First-principles data

Task: estimate the PBEsol result for Ba3Zr2SnO9 (P-3m1).
Answer: calculated energy gap 3.9 eV

Task: estimate the MACE-MPA-0 (machine-learned potential) result for the (100) surface of WMo3N2 (Imm2) (4.2 Å film).
Answer: E_surf 2.0 J m-2